Simulation summary

an As vacancy near the pseudomorphic In0.5Ga0.5As/InP(001) interface (In0.5Ga0.5As side of interface 1, d = 0.8 Å, NN = 1 Ga + 3 In) was studied in HSE (remark: one site in one model; one charge is only metastable; not converged with the cell's size; this method missed its lab check), where its transition level above valence band of In0.5Ga0.5As (-1/-2) equals 1.10 eV, its transition level below conduction band of In0.5Ga0.5As (-1/-2) equals -0.58 eV, its transition level above valence band of InP (-1/-2) equals 1.56 eV, its transition level below conduction band of InP (-1/-2) equals -0.24 eV, its transition level above valence band of In0.5Ga0.5As (-2/-3) equals 1.24 eV and its transition level below conduction band of In0.5Ga0.5As (-2/-3) equals -0.72 eV. a near-interface V_As plus O for Al2O3 on As-terminated In0.5Ga0.5As(001) (1.1 Å beneath the top (001) surface of In0.5Ga0.5As, As-terminated, in contact with Al2O3, interface 1) was studied in HISS (remark: one site in one model; one charge is only metastable; includes a wider rearrangement of the stack; the same calculation in HSE06 missed its lab check), where its transition level above valence band of In0.5Ga0.5As (0/-1) equals -0.40 eV.